First-principles data

crystal; system; functional; remark; barrier to diffusion (highest point of the easiest path through the glass, relative to the lowest site, median from one cell) [eV]
vitreous ZnSnO3; one H2O molecule; r²SCAN on r²SCAN+rVV10 geometries; "not checked against measurements; a learned potential made the glass; for the intact gas, which may also react with the glass; may be too low, as a cell with no path isn't counted; in some cells the energy may include a settling of the glass, or a lower site may be missing"; 3.10